Simulation summary

BaCaMg4Sb4 (space group Cmmm) by PET-OMAD-S (machine-learned potential) (remark: without LO-TO splitting) → highest zone-center phonon frequency 302 cm-1